Task: estimate the r²SCAN result for an O atom (bonded to 3 In and 1 Ga; 3.61 Å from the defect) at interstitial H (charge -1; as a hydroxyl; nearest metals Zn at 2.5 Å, Zn at 2.6 Å, Ga at 2.7 Å, Zn at 2.8 Å and Ga at 3.2 Å) in melt-quenched amorphous InGaZnO4 (quench rate 3 K/ps) (remark: not checked against measurements; a learned potential made the glass; metals trap two of the electrons, and in HSE06 such forms are almost never as stable as charge +1; includes a lasting rearrangement of the glass; without the cell's charged background, about 0.2 eV higher per unit of positive charge; with the core hole its sign may differ).
Answer: initial-state O 1s core-level shift (CLS) from the mean O binding energy in the defect-free film 0.30 eV and initial-state contribution to the O 1s binding energy shift, referenced to the same atom with no defect present -0.11 eV